Simulation summary

Compound & Space group & System & Functional & Remark & Result \\
\hline
TaVO5 & Pnma & Re substituting for Ta, 1 in 4 & GAM & doubtful: the moment doesn't fit the electron count, so bands are partly filled on this k-mesh & computed widest gap near the Fermi level 1.199 eV; computed gap between filled and empty levels 0.000 eV \\
Pd2AuSnSb & P3m1 & Pb_Sn, site fraction 1/6 & mBEEF & doubtful: it includes the strain energy of another functional's geometry & substitution energy 0.6 eV \\
CaRhIrSn2 & P4/nmm & (100)-oriented surface, thickness t = 6.6 Å & GGA-PBEsol & - & work function 4.0 eV \\
Hf2VPtSe6Te2 & Pm & - & mTASK & - & net moment 0.1 μB per atom \\
BaTa2As2O11 & R-3m & Nb substituting for Ta, 25% Nb & HSEsol & - & computed widest gap near the Fermi level 4.021 eV; computed gap between filled and empty levels 4.021 eV \\
Y3IrPdAgIn3 & P3 & Sn_In, site fraction 1/9 & r2SCAN+SOC & - & density of states within about 0.4 eV of the Fermi level 0.473 states/eV per atom \\
ZrTaRu & I4mm & (100)-oriented surface, thickness t = 11.1 Å & OFR2 & doubtful: it includes the strain energy of another functional's geometry & surface energy 2.7 J/m² \\
RhNi2Zn3 & P4/mmm & Au substituting for Ni, 1 in 8 & r²SCAN & - & lattice constant a 2.959 Å; lattice constant c 8.557 Å; mean distance from the doped site to its 14 nearest neighbours 2.738 Å; change in volume per atom 2.770 % \\
Zn3Ga2Si3N8 & Cmm2 & neutral Zn-on-Ga antisite (next to 2 N), 32-atom cell & TASK & doubtful & net spin moment of the cell 0.333 μB; largest spin moment on one atom 0.131 μB \\
CuInSnTe4 & I-4 & - & PET-MAD-S 1.6+D3(BJ) (machine-learned potential) & - & volume 32 Å³ per atom \\
A15 V3Al & - & Mo_Al, site fraction 1/8 & r²SCAN & - & lattice constant a 4.787 Å; mean distance from the doped site to its 12 nearest neighbours 2.680 Å; change in volume per atom 0.015 % \\
Mg2CdZn4O7 & Cm & V_Mg× (site 1 of 2), 28 atoms per supercell & HSE & - & computed gap between filled and empty levels 0.323 eV; net spin moment of the cell 2 μB; largest spin moment on one atom 0.539 μB \\